Computed values

We ran HSE06 on r2SCAN+rVV10 geometries on polar orthorhombic (Pca21) HfO2 with Mg on 6.25% of the cation sites and Nb on 12.5% of the cation sites (stress-free, one quasi-random Hf26Nb4Mg2O64 cell, uniform polarization reversal through the tetragonal structure) (remark: not checked against measurements; the tetragonal structure is distorted) and found that its ferroelectric switching energy barrier is 53.0 meV per formula unit.

When HfO2 (polar orthorhombic Pca2₁) doped with La on 6.25% of the cation sublattice and charge-balanced by vacancies on 1.56% of O sites ((001) film at +2% biaxial strain, one quasi-random Hf30La2O63 cell, uniform polarization reversal with oxygen crossing the cation planes, through Pbcm) is calculated with GGA-PBEsol (remark: not checked against measurements), the ferroelectric switching energy barrier is 160.4 meV per formula unit, the energy offset of the reversed-polarization state from the starting state, without dopant migration is 6.6 meV per formula unit and the ½ΔP on switching, c-axis component is 69.4 μC/cm².

When w-GaN:In with In at 8.33% of cation sites ((0001) film at -2% biaxial strain, one quasi-random Ga44In4N48 cell, lowest unconstrained path found for polarization reversal in 48 formula units) is calculated with r2SCAN meta-GGA (remark: not checked against measurements), the ferroelectric switching energy barrier is 121.9 meV per formula unit.

When HfO2:(Mg,W) in the polar Pca2₁ phase, on 6.25% and 6.25% of cation sites respectively (stress-free, one quasi-random Hf28Mg2W2O64 cell, uniform polarization reversal through the tetragonal structure) is calculated with r2SCAN+rVV10 (remark: not checked against measurements; the tetragonal structure is distorted), the ferroelectric switching energy barrier is 64.6 meV per formula unit, the energy offset of the reversed-polarization state from the starting state, without dopant migration is -3.4 meV per formula unit and the ½ΔP on switching, c-axis component is 53.6 μC/cm².